Computed values

[r2SCAN+rVV10] HgGa4Sb4Te [R3m]: shear modulus = 29 GPa, Young's modulus = 74 GPa
[r2SCAN] YMoN3 [C2/c]: calculated band gap = 2.32 eV
[r2SCAN+rVV10] Cu3Ti-type Cu3Sn: net magnetic moment = 0.00 μB per atom
[r2SCAN] Fe5Ge [P-3m1], interstitial magnesium (Mg_i) (remark: with the framework broken): binding energy of one added Mg atom = -4.70 eV
[r2SCAN] Fe2WO6 [Pbcn], neutral tungsten vacancy (V_W), W-rich: formation energy = 12.92 eV
[r2SCAN] Ni3Rh2 [Immm]: bulk modulus = 229 GPa
[r2SCAN] ScOsP [Ima2]: net magnetic moment = 0.00 μB per atom
[a learned potential, on slabs that it relaxed and DFT didn't] Ti6Ni16Si7 G-phase: mean surface energy of the equilibrium shape, from slabs that a learned potential relaxed and DFT didn't = 2.657 J/m², share of the equilibrium shape on its main form of face, from slabs that a learned potential relaxed and DFT didn't = 43 %, flatness of the equilibrium shape, from slabs that a learned potential relaxed and DFT didn't = 1, elongation of the equilibrium shape, from slabs that a learned potential relaxed and DFT didn't = 1, sphericity of the equilibrium shape, from slabs that a learned potential relaxed and DFT didn't = 0.98
[the study of a defect in HSE06 (with r2SCAN+rVV10's lattice and size correction)] bismuth(III) telluride [R-3m], tungsten substitutional on bismuth (W_Bi): defect's donor level by HSE06, below the conduction-band bottom = 0.68 eV, defect's deepest level by HSE06, from the nearer band edge = 0.18 eV
[the study of a defect (r2SCAN+rVV10, along one configuration coordinate)] HgCd3S4 [P-43m], Cu on Cd's site: width of the defect's emission band at half its height, at 300 K = 0.25 eV, defect's Huang-Rhys factor = 10.4
[r2SCAN] Fe3CoAl [Cm]: formation energy = -0.19 eV per atom
[r2SCAN] face-centered cubic cobalt: shear modulus = 108 GPa, Young's modulus = 276 GPa [observed: Young's modulus = 199.7 GPa (β (fcc), 298 K); Co (P63/mmc): shear modulus = 75 GPa]
[r2SCAN] V6OsSi [Pm-3]: formation energy = -0.43 eV per atom
[r2SCAN] Th2Ni5B4 [C2/m]: density = 9.69 g/cm³, energy above competing phases = 7 meV/atom, cohesive energy = 5.98 eV/atom, states at Fermi level = 0.28 per eV per atom
[r2SCAN] disodium dichromate [P-1], (010) facet, no spin: surface energy = 0.22 J/m²
[r2SCAN] Ba2LuNbO6 [Fm-3m]: calculated least direct gap = 3.47 eV